Calculated properties

Formula & Symmetry & Case & Functional & Surface energy [J/m2] \\
\hline
monoclinic ordered Hg$_{0.2}$Zn$_{0.8}$Se(112) surface & C2, No. 5 & - & r2SCAN+rVV10 & 0.49 \\
trigonal MnFe$_{6}$In$_{3}$GaTiO$_{18}$(11$\bar{2}$0) surface & P312, No. 149 & - & r2SCAN+U & 1.12 \\
stannite-type Cu$_{2}$HgSiTe$_{4}$(103) surface & - & - & r2SCAN+rVV10 & 0.53 \\
tetragonal ScMnAu$_{4}$(111) surface & P4/mmm, No. 123 & - & r2SCAN meta-GGA & 1.20 \\
tetragonal Na$_{3}$Cd$_{4}$VS$_{8}$(113) surface & P$\bar{4}$, No. 81 & - & r2SCAN+rVV10 & 0.50 \\
LaMnSbTe & P4/nmm & (100) surface & r2SCAN+rVV10 & 0.75 \\
monoclinic Mg$_{2}$(CH$_{2}$O$_{2}$N)(BO$_{3}$) & P2$_{1}$, No. 4 & (11$\bar{1}$) face & r2SCAN+rVV10 & 0.72 \\
rhombohedral InTaF$_{6}$(01$\bar{1}$2) surface & R$\bar{3}$, No. 148 & - & r2SCAN meta-GGA & 0.09 \\